DFT results

[PET-MAD-S 1.6 (machine-learned potential)] orthorhombic TiSnS4 (space group Imma, no. 74): formation energy = -1.00 eV/atom
[MACE-MPA-0 (machine-learned potential)] trigonal HgMnS2 (space group P3m1, no. 156) (remark: not the ground state): formation energy = -0.34 eV/atom
[r2SCAN meta-GGA] orthorhombic InAu3O2 (space group Cmme, no. 67): formation energy = -0.13 eV/atom
[DFT (PBEsol)] tetragonal HfRuNiSi2 (space group I-4m2, no. 119): formation energy = -0.78 eV/atom